First-principles data

Within WC, a tin dopant on a germanium site (Sn_Ge) in Cu2Sb-type manganese aluminum germanide in P4/nmm (25% Sn) is found to have a D(E) averaged from about 0.4 eV below to about 0.4 eV above E_F of 0.528 states/eV per atom, a spin polarisation near the Fermi level of -41.18 %, a total magnetic moment per cell of 6.599 Bohr magnetons and a largest on-site spin moment of 1.668 Bohr magnetons. Within v2-sregTM, a neutral Ge vacancy in Zr3Ge2 in P4/mbm (30-atom cell) is found to have a D(E) averaged from about 0.4 eV below to about 0.4 eV above E_F of 0.811 states/eV per atom. Within N12, Zn8Pd4Y in C2/m is found to have a D(E) averaged from about 0.4 eV below to about 0.4 eV above E_F of 0.447 states/eV per atom. Ag5AuY6 in P2/m was studied in DFT (PBEsol) (remark: doubtful: it relaxed to a cell whose proportions differ from the given one's by over 8%), where its D(E) averaged from about 0.4 eV below to about 0.4 eV above E_F equals 0.781 states/eV per atom, its shear modulus (VRH average) equals 31.40 GPa, its aggregate Young's modulus Y (VRH) equals 83.24 GPa, its Poisson's ratio (Voigt–Reuss–Hill average) equals 0.325, its polycrystalline longitudinal elastic wave velocity v_l equals 3.973 km s⁻¹ and its v_t (polycrystal) equals 2.021 km s⁻¹. Within BEEF-vdW, Ti2C in Pnma is found to have a D(E) averaged from about 0.4 eV below to about 0.4 eV above E_F of 0.726 states/eV per atom. Within DFT (PBEsol), a cadmium dopant on a vanadium site (Cd_V) in tetragonal spinel V2ZnO4 (1 in 8) (remark: not the ground state) is found to have a D(E) averaged from about 0.4 eV below to about 0.4 eV above E_F of 0.572 states/eV per atom, a spin polarisation near the Fermi level of 81.28 %, a total magnetic moment per cell of 12.98 Bohr magnetons and a largest on-site spin moment of 1.549 Bohr magnetons. ZnCuBa2 in P6_3/mmc was studied in DFT-LDA, where its D(E) averaged from about 0.4 eV below to about 0.4 eV above E_F equals 0.655 states/eV per atom. A gallium dopant on a silicon site (Ga_Si) in Zn4Sc3Si2 in P31m (1 in 6) was studied in r2SCAN meta-GGA, where its D(E) averaged from about 0.4 eV below to about 0.4 eV above E_F equals 0.303 states/eV per atom. Within HSE06 hybrid DFT, Ta7Mo in R-3m is found to have a D(E) averaged from about 0.4 eV below to about 0.4 eV above E_F of 0.896 states/eV per atom. Within HISS, a nickel dopant on a palladium site (Ni_Pd) (4-fold site) in ZnPd3Sr2Si4 in C222 (1 in 9) is found to have a D(E) averaged from about 0.4 eV below to about 0.4 eV above E_F of 0.305 states/eV per atom. Ni5Pd4Fe2Mn in P4/mmm was studied in r2SCAN meta-GGA, where its D(E) averaged from about 0.4 eV below to about 0.4 eV above E_F equals 0.604 states/eV per atom, its spin polarisation near the Fermi level equals -52.17 % and its largest on-site spin moment equals 3.666 Bohr magnetons. A neutral interstitial oxygen atom (O_i) in Cu4Rh in I4/m (30-atom cell) was studied in AM05, where its D(E) averaged from about 0.4 eV below to about 0.4 eV above E_F equals 0.649 states/eV per atom. A neutral rhodium-on-copper antisite defect (Rh_Cu) (site 3 of 3) in Cu5Rh3 in R-3m (32-atom cell) was studied in HSEsol, where its D(E) averaged from about 0.4 eV below to about 0.4 eV above E_F equals 0.641 states/eV per atom. Within r2SCAN+SOC, AlZrHf2 in P4/mmm is found to have a D(E) averaged from about 0.4 eV below to about 0.4 eV above E_F of 0.785 states/eV per atom. Within r2SCAN+rVV10, V4Cr3Ga in P4/mmm is found to have a D(E) averaged from about 0.4 eV below to about 0.4 eV above E_F of 0.809 states/eV per atom. Within DFT-LDA, NiCu2Al in Cm is found to have a D(E) averaged from about 0.4 eV below to about 0.4 eV above E_F of 0.503 states/eV per atom.